Computed values

Calculations on TaMoGe2Si2 (space group Amm2, #38) with mBEEF yield an electronic DOS in a window of about ±0.2 eV centered on the Fermi energy of 0.274 states/eV per atom.
With r²SCAN+SOC, we obtain for ScHfV2P2 (space group I4mm) an electronic DOS in a window of about ±0.2 eV centered on the Fermi energy of 0.375 states/eV per atom.
Calculations on ScAu4In (space group Cmmm, #65) with HSE03 yield an electronic DOS in a window of about ±0.2 eV centered on the Fermi energy of 0.280 states/eV per atom.
Calculations on WMoRu (space group P4/nmm, #129) with MS-B86bl yield an electronic DOS in a window of about ±0.2 eV centered on the Fermi energy of 0.698 states/eV per atom.
With SG4, we obtain for Mg3Ir2RhGa3 (space group P-62m, #189) an electronic DOS in a window of about ±0.2 eV centered on the Fermi energy of 0.375 states/eV per atom.
With HSE06, we obtain for PtHg2Zn3 (space group P4/mmm) an electronic DOS in a window of about ±0.2 eV centered on the Fermi energy of 0.245 states/eV per atom.
Calculations on TiNi2 (space group Fd-3m, #227) (+1.6% uniaxial strain along [001], other dimensions held) with r2SCAN yield an electronic DOS in a window of about ±0.2 eV centered on the Fermi energy of 1.187 states/eV per atom, an elastic strain energy of 3.009 meV/atom and a longitudinal stress in uniaxial tension (+) or compression (−) of 4.795 GPa.
Calculations on Ti5Ga (space group Cmmm, #65) (+3% uniaxial strain along [001], other dimensions held) with LDA yield an electronic DOS in a window of about ±0.2 eV centered on the Fermi energy of 1.384 states/eV per atom.